Q: What does DFT (PBEsol) give for Ag3TlZrS4 (space group P-43m)?
A: The theoretical E_g^dir is 2.474 eV.